Simulation summary

NbIn in #123 by r2SCAN → enthalpy of formation 0.0 eV atom⁻¹
CsIn₅S₈ in #12 by r2SCAN → enthalpy of formation -0.9 eV atom⁻¹